Computed values

When As-doped Si (Fd-3m, 3.9×10²⁰ cm⁻³, 0.781 at.% substitutional As) (neutral dopants in a periodic supercell, undoped r2SCAN lattice parameters, without SOC) is calculated with HSE06 on r²SCAN geometries (remark: not checked against measurements), the Fermi level above the conduction band edge is 0.160 eV.
When Si (Fd-3m) with Te on 0.781% of the Si sites (3.9×10²⁰ cm⁻³) (periodic array of neutral dopants, at the undoped r2SCAN lattice, no spin-orbit coupling) is calculated with HSE06 on r²SCAN geometries (remark: not checked against measurements), the Fermi level above the conduction band edge (undoped host with as many electrons in jellium) is 0.246 eV.
We ran LAK on r²SCAN geometries on 3C-SiC (F-43m) with As on 3.12% of the C sites (1.5×10²¹ cm⁻³) (periodic array of neutral dopants, at the undoped r2SCAN lattice, no spin-orbit coupling) (remark: not checked against measurements) and found that its Fermi level above the conduction band edge (undoped host with as many electrons in rigid bands) is 0.627 eV and its density of states at the Fermi level (undoped host with as many electrons in rigid bands) is 4e+21 per eV per cm³.
We ran LAK on r²SCAN geometries on F-substituted InGaZnO4 (R3m, 2.78% of the O sublattice, 1.4×10²¹ cm⁻³) (crystal with Ga and Zn in separate layers, periodic array of neutral dopants, site beside 1 Ga and 3 Zn, at the undoped r2SCAN lattice, site symmetry m, no spin-orbit coupling) (remark: not checked against measurements; another form is close in energy, and other methods may prefer it) and found that its Fermi level above the conduction band edge (undoped host with as many electrons in jellium) is 1.312 eV.
When 4H-SiC (P63mc) with Sb on 2.78% of the C sites (1.3×10²¹ cm⁻³) (periodic array of neutral dopants, site beside 4 Si (hexagonal), at the undoped r2SCAN lattice, site symmetry 3m, no spin-orbit coupling) is calculated with DFT (r2SCAN) (remark: not checked against measurements; another form is close in energy, and other methods may prefer it), the Fermi level above the conduction band edge is 0.301 eV.
When heavily antimony-doped 3C-SiC (F-43m, doping concentration 3.0×10²¹ cm⁻³, 6.25% Si-site substitution) (neutral dopants in a periodic supercell, undoped r2SCAN lattice parameters, without SOC) is calculated with DFT (r2SCAN) (remark: not checked against measurements), the Fermi level above the conduction band edge (undoped host with as many electrons in rigid bands) is 0.960 eV and the density of states at the Fermi level (undoped host with as many electrons in rigid bands) is 5.6e+21 per eV per cm³.
When S-doped GaN (P63mc, 2.78% of N sites substituted, 1.2×10²¹ cm⁻³) (neutral dopants in a periodic supercell, undoped r2SCAN lattice parameters, without SOC) is calculated with HSE06 on r²SCAN geometries (remark: not checked against measurements), the Fermi level above the conduction band edge is 1.342 eV.
When InGaZnO4 (R3m) with Al on 25% of the Zn sites (3.1×10²¹ cm⁻³) (crystal with Ga and Zn in separate layers, periodic array of neutral dopants, at the undoped r2SCAN lattice, no spin-orbit coupling) is calculated with HSE06 on r²SCAN geometries (remark: not checked against measurements), the Fermi level above the conduction band edge (undoped host with as many electrons in rigid bands) is 2.006 eV and the density of states at the Fermi level (undoped host with as many electrons in rigid bands) is 3.2e+21 per eV per cm³.
When SiGe (F-43m) with P on 3.12% of the Ge sites (7.3×10²⁰ cm⁻³) (ordered alloy, periodic array of neutral dopants, at the undoped r2SCAN lattice, no spin-orbit coupling) is calculated with HSE06 on r²SCAN geometries (remark: not checked against measurements), the Fermi level above the conduction band edge is 0.231 eV.
We ran HSE06 on r²SCAN geometries on heavily arsenic-doped 4H-SiC (P6_3mc) with 1.56% silicon-site substitution (7.6×10²⁰ cm⁻³) (r2SCAN cell dimensions of the dopant-free crystal, periodic neutral dopants, k site 4-fold coordinated by C, local point group 3m, spin-orbit effects excluded) (remark: not checked against measurements; another form is close in energy, and other methods may prefer it) and found that its Fermi level above the conduction band edge (undoped host with as many electrons in rigid bands) is 0.288 eV and its density of states at the Fermi level (undoped host with as many electrons in rigid bands) is 5.6e+21 per eV per cm³.
We ran DFT (r2SCAN) on 3C-SiC (F-43m) with Bi on 6.25% of the Si sites (3.0×10²¹ cm⁻³) (periodic array of neutral dopants, at the undoped r2SCAN lattice, no spin-orbit coupling) (remark: not checked against measurements) and found that its Fermi level above the conduction band edge (undoped host with as many electrons in jellium) is 0.963 eV.
We ran TASK on r²SCAN geometries on P42/mnm SnO2 containing 5.7×10²⁰ W atoms/cm³ in place of 2.08% of the Sn atoms (neutral dopants in a periodic supercell, undoped r2SCAN lattice parameters, without SOC) (remark: not checked against measurements; dopant states pin the Fermi level, so the carrier count is an estimate) and found that its Fermi level above the conduction band edge is 0.702 eV.
When monoclinic β-Ga2O3 (C2/m) with 2.78% of the O atoms replaced by I (1.6×10²¹ cm⁻³) (periodic array of neutral dopants, site beside 3 Ga (1 of them tetrahedral), at the undoped r2SCAN lattice, no spin-orbit coupling) is calculated with TASK on r²SCAN geometries (remark: not checked against measurements; forms that distort the whole host were lower), the Fermi level above the conduction band edge (undoped host with as many electrons in jellium) is 1.288 eV.
We ran DFT (r2SCAN) on P-4m2 Si3Ge with 0.694% of the Si atoms replaced by P (2.5×10²⁰ cm⁻³) (ordered alloy, periodic array of neutral dopants, site beside 4 Si, at the undoped r2SCAN lattice, site symmetry -42m, no spin-orbit coupling) (remark: not checked against measurements; another form is close in energy, and other methods may prefer it; the sampled k-points may miss some valleys) and found that its Fermi level above the conduction band edge (undoped host with as many electrons in jellium) is 0.252 eV.
We ran TASK on r²SCAN geometries on P42/mnm SnO2 containing 8.6×10²⁰ Cl atoms/cm³ in place of 1.56% of the O atoms (non-SOC calculation, ordered array of charge-neutral dopants, local symmetry C2v, undoped lattice constants from r2SCAN) (remark: not checked against measurements; another form is close in energy, and other methods may prefer it) and found that its Fermi level above the conduction band edge is 1.023 eV.
When β-Ga2O3 (C2/m) with Zr on 8.33% of the Ga sites (3.2×10²¹ cm⁻³) (periodic array of neutral dopants, site beside 6 O, at the undoped r2SCAN lattice, no spin-orbit coupling) is calculated with HSE06 on r²SCAN geometries (remark: not checked against measurements), the Fermi level above the conduction band edge (undoped host with as many electrons in jellium) is 2.039 eV.
We ran DFT (r2SCAN) on GaAs (space group F-43m) doped with 3.4×10²⁰ cm⁻³ Se occupying 1.56% of the As sublattice (neutral dopants in a periodic supercell, undoped r2SCAN lattice parameters, without SOC) (remark: not checked against measurements; the sampled k-points may miss some valleys) and found that its Fermi level above the conduction band edge is 0.648 eV.
When Si3Ge (P-4m2) with Te on 6.25% of the Ge sites (7.5×10²⁰ cm⁻³) (ordered alloy, periodic array of neutral dopants, at the undoped r2SCAN lattice, no spin-orbit coupling) is calculated with HSE06 on r²SCAN geometries (remark: not checked against measurements), the Fermi level above the conduction band edge (undoped host with as many electrons in rigid bands) is 0.540 eV and the density of states at the Fermi level (undoped host with as many electrons in rigid bands) is 6.8e+21 per eV per cm³.
When As-doped Ge (Fd-3m, 6.8×10²⁰ cm⁻³, 1.56 at.% substitutional As) (neutral dopants in a periodic supercell, undoped r2SCAN lattice parameters, without SOC, CBM taken at L) is calculated with TASK on r²SCAN geometries (remark: not checked against measurements), the Fermi level above the conduction band edge (undoped host with as many electrons in rigid bands) is 0.418 eV and the density of states at the Fermi level (undoped host with as many electrons in rigid bands) is 3e+21 per eV per cm³.
When the Ia-3 phase of In2O3 with chlorine incorporated at 2.08% of its oxygen sites (9.5×10²⁰ dopants per cm³) (neutral dopants in a periodic supercell, undoped r2SCAN lattice parameters, without SOC) is calculated with TASK on r²SCAN geometries (remark: not checked against measurements), the Fermi level above the conduction band edge is 1.106 eV.
We ran TASK on r²SCAN geometries on Sn-doped InGaZnO4 (R3m, 4% of Ga sites, 4.9×10²⁰ cm⁻³) (ordered uncharged dopants in a crystal with separate gallium and zinc layers, r2SCAN-optimized lattice of the undoped material, spin-orbit effects ignored) (remark: not checked against measurements) and found that its Fermi level above the conduction band edge is 0.688 eV.
We ran LAK on r²SCAN geometries on SiGe (F-43m) with Sb on 3.12% of the Si sites (7.3×10²⁰ cm⁻³) (ordered alloy, periodic array of neutral dopants, at the undoped r2SCAN lattice, no spin-orbit coupling) (remark: not checked against measurements) and found that its Fermi level above the conduction band edge is 0.219 eV.
When 3C-SiC (F-43m) with Sb on 3.7% of the C sites (1.8×10²¹ cm⁻³) (periodic array of neutral dopants, at the undoped r2SCAN lattice, no spin-orbit coupling) is calculated with HSE06 on r²SCAN geometries (remark: not checked against measurements), the Fermi level above the conduction band edge (undoped host with as many electrons in jellium) is 0.745 eV.
We ran LAK on r²SCAN geometries on the P42/mnm phase of SnO2 containing 1.7×10²¹ bromine atoms per cm³ in place of 3.12% of its oxygen atoms (periodic array of neutral dopants, at the undoped r2SCAN lattice, site symmetry m, no spin-orbit coupling) (remark: not checked against measurements; another form is close in energy, and other methods may prefer it) and found that its Fermi level above the conduction band edge (undoped host with as many electrons in jellium) is 1.542 eV.